{"formula": "TiRhZnAl", "sg": "F-43m", "xc": "DFT (r2SCAN)", "Al 3p orbital occupancy per atom": 2.8, "DOS-weighted average of E − EF over occupied Al 3p states [eV]": -3.51}
{"formula": "Sc6Ir5In", "sg": "Immm", "xc": "DFT (r2SCAN)", "Sc 3d orbital occupancy per atom": 1.9, "DOS-weighted average of E − EF over occupied Sc 3d states [eV]": -2.81, "Ir 5d orbital occupancy per atom": 8.1, "DOS-weighted average of E − EF over occupied Ir 5d states [eV]": -3.04, "In 5s orbital occupancy per atom": 1.2, "DOS-weighted average of E − EF over occupied In 5s states [eV]": -6.63}
{"formula": "Lu-Co-Ga compound Lu₂CoGa₃", "sg": "P3̄m1", "xc": "DFT (r2SCAN)", "Lu 5d orbital occupancy per atom": 2.2, "DOS-weighted average of E − EF over occupied Lu 5d states [eV]": -2.75, "Lu 4f orbital occupancy per atom": 14, "DOS-weighted average of E − EF over occupied Lu 4f states [eV]": -4.99, "Co 3d orbital occupancy per atom": 7.8, "DOS-weighted average of E − EF over occupied Co 3d states [eV]": -2.05}
{"formula": "NaCePuCl6", "sg": "P42nm", "xc": "r2SCAN+U", "Ce 5d orbital occupancy per atom": 1.1, "normalized first moment of the occupied Ce 5d projected density of states about the VBM [eV]": -5.96, "Ce 4f orbital occupancy per atom": 1.3, "normalized first moment of the occupied Ce 4f projected density of states about the VBM [eV]": -1.54, "Pu 6d orbital occupancy per atom": 1.0, "normalized first moment of the occupied Pu 6d projected density of states about the VBM [eV]": -5.87}
{"formula": "Al₂AmCmO₆", "sg": "Imm2", "xc": "DFT (r2SCAN)", "Al 3p orbital occupancy per atom": 0.6, "normalized first moment of the occupied Al 3p projected density of states about the VBM [eV]": -5.90, "Am 6d orbital occupancy per atom": 1.1, "normalized first moment of the occupied Am 6d projected density of states about the VBM [eV]": -4.76, "Am 5f orbital occupancy per atom": 6.2, "normalized first moment of the occupied Am 5f projected density of states about the VBM [eV]": -0.96}
{"formula": "barium palladium gold silicide Ba₂PdAu₆Si", "sg": "R3̄m", "xc": "DFT (r2SCAN)", "Ba 5p orbital occupancy per atom": 6.0, "DOS-weighted average of E − EF over occupied Ba 5p states [eV]": -14.32, "Pd 4d orbital occupancy per atom": 9.5, "DOS-weighted average of E − EF over occupied Pd 4d states [eV]": -2.75, "Au 5d orbital occupancy per atom": 9.7, "DOS-weighted average of E − EF over occupied Au 5d states [eV]": -4.77}
{"formula": "Ti-V-Mo-Co compound TiVMoCo", "sg": "P4mm", "xc": "DFT (r2SCAN)", "Ti 3d orbital occupancy per atom": 2.9, "DOS-weighted average of E − EF over occupied Ti 3d states [eV]": -1.88, "V 3d orbital occupancy per atom": 3.9, "DOS-weighted average of E − EF over occupied V 3d states [eV]": -1.92, "Mo 4d orbital occupancy per atom": 5.5, "DOS-weighted average of E − EF over occupied Mo 4d states [eV]": -2.12}
{"formula": "Ba₂CdO₇Si₂", "sg": "P4̄2₁m", "xc": "DFT (r2SCAN)", "O 2p orbital occupancy per atom": 5.3, "normalized first moment of the occupied O 2p projected density of states about the VBM [eV]": -2.06}
{"formula": "Y-Mg-Mn compound YMg₁₄Mn", "sg": "Amm2", "xc": "DFT (r2SCAN)", "Y 4d orbital occupancy per atom": 3.1, "DOS-weighted average of E − EF over occupied Y 4d states [eV]": -1.28, "Mn 3d orbital occupancy per atom": 5.5, "DOS-weighted average of E − EF over occupied Mn 3d states [eV]": -3.65}
{"formula": "Y-Ag-In compound Y₃Ag₃In₈", "sg": "Immm", "xc": "DFT (r2SCAN)", "In 5p orbital occupancy per atom": 2.3, "DOS-weighted average of E − EF over occupied In 5p states [eV]": -3.23}
{"formula": "Mn-Ag-Au-Al compound MnAgAuAl", "sg": "F4̄3m", "xc": "DFT (r2SCAN)", "Al 3p orbital occupancy per atom": 2.9, "DOS-weighted average of E − EF over occupied Al 3p states [eV]": -3.77}
{"formula": "In₃O₄P", "sg": "P6₃", "xc": "DFT (r2SCAN)", "In 5s orbital occupancy per atom": 1.5, "normalized first moment of the occupied In 5s projected density of states about the VBM [eV]": -3.29, "In 5p orbital occupancy per atom": 0.9, "normalized first moment of the occupied In 5p projected density of states about the VBM [eV]": -4.07, "P 3p orbital occupancy per atom": 1.1, "normalized first moment of the occupied P 3p projected density of states about the VBM [eV]": -7.78}
{"formula": "La2CCl", "sg": "R-3m", "xc": "DFT (r2SCAN)", "La 5d orbital occupancy per atom": 2.0, "DOS-weighted average of E − EF over occupied La 5d states [eV]": -2.42, "La 4f orbital occupancy per atom": 0.2, "DOS-weighted average of E − EF over occupied La 4f states [eV]": -2.21, "C 2p orbital occupancy per atom": 3.1, "DOS-weighted average of E − EF over occupied C 2p states [eV]": -1.66}
{"formula": "yttrium cobalt antimonide YCo₄Sb₂", "sg": "P4₂/mnm", "xc": "DFT (r2SCAN)", "Y 4d orbital occupancy per atom": 2.4, "DOS-weighted average of E − EF over occupied Y 4d states [eV]": -2.80, "Co 3d orbital occupancy per atom": 7.9, "DOS-weighted average of E − EF over occupied Co 3d states [eV]": -2.23, "Sb 5s orbital occupancy per atom": 1.5, "DOS-weighted average of E − EF over occupied Sb 5s states [eV]": -10.53}
{"formula": "Ag₃Cl₂F₆Ge", "sg": "C2/m", "xc": "DFT (r2SCAN)", "Cl 3p orbital occupancy per atom": 5.5, "DOS-weighted average of E − EF over occupied Cl 3p states [eV]": -2.87, "F 2p orbital occupancy per atom": 5.6, "DOS-weighted average of E − EF over occupied F 2p states [eV]": -3.99}
{"formula": "Pd2TaAl", "sg": "P4/mmm", "xc": "DFT (r2SCAN)", "Pd 4d orbital occupancy per atom": 9.2, "DOS-weighted average of E − EF over occupied Pd 4d states [eV]": -4.24, "Ta 5d orbital occupancy per atom": 3.9, "DOS-weighted average of E − EF over occupied Ta 5d states [eV]": -2.38, "Al 3p orbital occupancy per atom": 2.2, "DOS-weighted average of E − EF over occupied Al 3p states [eV]": -4.51}
{"formula": "FeNi12Ga3", "sg": "P4/mmm", "xc": "DFT (r2SCAN)", "Fe 3d orbital occupancy per atom": 6.6, "DOS-weighted average of E − EF over occupied Fe 3d states [eV]": -3.65, "Ni 3d orbital occupancy per atom": 8.8, "DOS-weighted average of E − EF over occupied Ni 3d states [eV]": -2.10, "Ga 4s orbital occupancy per atom": 1.3, "DOS-weighted average of E − EF over occupied Ga 4s states [eV]": -7.49}
{"formula": "Y-Ag-In compound Y₈Ag₂In", "sg": "C2/m", "xc": "DFT (r2SCAN)", "In 5p orbital occupancy per atom": 2.6, "DOS-weighted average of E − EF over occupied In 5p states [eV]": -1.81}
{"formula": "neodymium titanium antimonide Nd₃TiSb₅", "sg": "P6₃/mcm", "xc": "r2SCAN+rVV10", "Nd 5d orbital occupancy per atom": 2.2, "Ti 3d orbital occupancy per atom": 2.9, "DOS-weighted average of E − EF over occupied Ti 3d states [eV]": -1.94, "Sb 5s orbital occupancy per atom": 1.6, "DOS-weighted average of E − EF over occupied Sb 5s states [eV]": -9.42, "Sb 5p orbital occupancy per atom": 3.6}
{"formula": "cesium thallium cadmium selenide CsTlCdSe₂", "sg": "C2/m", "xc": "r2SCAN+rVV10", "Cs 5p orbital occupancy per atom": 5.9, "normalized first moment of the occupied Cs 5p projected density of states about the VBM [eV]": -8.34, "Tl 6s orbital occupancy per atom": 1.8, "normalized first moment of the occupied Tl 6s projected density of states about the VBM [eV]": -4.61, "Tl 6p orbital occupancy per atom": 1.2, "Cd 4d orbital occupancy per atom": 10}
{"formula": "Nb4InC2Sb", "sg": "P-6m2", "xc": "DFT (r2SCAN)", "C 2p orbital occupancy per atom": 3.2, "DOS-weighted average of E − EF over occupied C 2p states [eV]": -4.68, "Sb 5s orbital occupancy per atom": 1.5, "DOS-weighted average of E − EF over occupied Sb 5s states [eV]": -10.36, "Sb 5p orbital occupancy per atom": 3.4, "DOS-weighted average of E − EF over occupied Sb 5p states [eV]": -4.14}
{"formula": "hafnium iron cobalt boride HfFeCo₂B", "sg": "P4/mmm", "xc": "DFT (r2SCAN)", "B 2p orbital occupancy per atom": 2.8, "DOS-weighted average of E − EF over occupied B 2p states [eV]": -4.94}
{"formula": "LiFeGe2O6", "sg": "C2/c", "xc": "r2SCAN+U", "Fe 3d orbital occupancy per atom": 5.6, "normalized first moment of the occupied Fe 3d projected density of states about the VBM [eV]": -5.39, "Ge 4s orbital occupancy per atom": 0.5, "normalized first moment of the occupied Ge 4s projected density of states about the VBM [eV]": -7.52, "Ge 4p orbital occupancy per atom": 1.0, "normalized first moment of the occupied Ge 4p projected density of states about the VBM [eV]": -4.36}
{"formula": "Sc-Ni-Rh compound Sc₆Ni₂Rh", "sg": "Immm", "xc": "DFT (r2SCAN)", "Sc 3d orbital occupancy per atom": 1.9, "DOS-weighted average of E − EF over occupied Sc 3d states [eV]": -1.55, "Ni 3d orbital occupancy per atom": 8.9, "DOS-weighted average of E − EF over occupied Ni 3d states [eV]": -2.32, "Rh 4d orbital occupancy per atom": 8.4, "DOS-weighted average of E − EF over occupied Rh 4d states [eV]": -2.74}
{"formula": "ZrCo2SiB", "sg": "I4mm", "xc": "DFT (r2SCAN)", "B 2p orbital occupancy per atom": 2.7, "DOS-weighted average of E − EF over occupied B 2p states [eV]": -3.86}
{"formula": "MgTaN2", "sg": "I41/amd", "xc": "DFT (r2SCAN)", "Ta 5d orbital occupancy per atom": 3.1, "DOS-weighted average of E − EF over occupied Ta 5d states [eV]": -4.76, "N 2p orbital occupancy per atom": 4.5, "DOS-weighted average of E − EF over occupied N 2p states [eV]": -5.01}
{"formula": "La2C2Cl", "sg": "C2/c", "xc": "DFT (r2SCAN)", "La 5d orbital occupancy per atom": 1.9, "DOS-weighted average of E − EF over occupied La 5d states [eV]": -3.04, "La 4f orbital occupancy per atom": 0.2, "DOS-weighted average of E − EF over occupied La 4f states [eV]": -2.31, "C 2p orbital occupancy per atom": 3.0, "DOS-weighted average of E − EF over occupied C 2p states [eV]": -3.88}
{"formula": "Sr2Rh3PdBi4", "sg": "P-4m2", "xc": "r2SCAN+rVV10", "Rh 4d orbital occupancy per atom": 8.6, "DOS-weighted average of E − EF over occupied Rh 4d states [eV]": -2.15, "Pd 4d orbital occupancy per atom": 9.4, "DOS-weighted average of E − EF over occupied Pd 4d states [eV]": -3.15, "Bi 6s orbital occupancy per atom": 1.7, "DOS-weighted average of E − EF over occupied Bi 6s states [eV]": -11.43}
{"formula": "C₁₆H₂₈Cl₂N₄NiO₈", "sg": "P1̄", "xc": "r2SCAN+rVV10", "N 2p orbital occupancy per atom": 3.6, "normalized first moment of the occupied N 2p projected density of states about the VBM [eV]": -5.47, "H 1s orbital occupancy per atom": 0.6, "normalized first moment of the occupied H 1s projected density of states about the VBM [eV]": -5.53, "Ni 3d orbital occupancy per atom": 8.5, "normalized first moment of the occupied Ni 3d projected density of states about the VBM [eV]": -1.03}
{"formula": "potassium iron iridium phosphide KFeIrP₂", "sg": "I4̄m2", "xc": "DFT (r2SCAN)", "P 3p orbital occupancy per atom": 3.8, "DOS-weighted average of E − EF over occupied P 3p states [eV]": -4.25}
{"formula": "GeO₅Y₂", "sg": "Pnma", "xc": "DFT (r2SCAN)", "Y 4d orbital occupancy per atom": 1.1, "normalized first moment of the occupied Y 4d projected density of states about the VBM [eV]": -2.42, "Ge 4s orbital occupancy per atom": 0.6, "normalized first moment of the occupied Ge 4s projected density of states about the VBM [eV]": -7.04, "Ge 4p orbital occupancy per atom": 1.0, "normalized first moment of the occupied Ge 4p projected density of states about the VBM [eV]": -4.09}
{"formula": "hafnium arsenide Hf₇As₄", "sg": "C2/m", "xc": "DFT (r2SCAN)", "Hf 5d orbital occupancy per atom": 3.2, "DOS-weighted average of E − EF over occupied Hf 5d states [eV]": -2.26, "As 4s orbital occupancy per atom": 1.4, "DOS-weighted average of E − EF over occupied As 4s states [eV]": -12.09, "As 4p orbital occupancy per atom": 3.7, "DOS-weighted average of E − EF over occupied As 4p states [eV]": -4.23}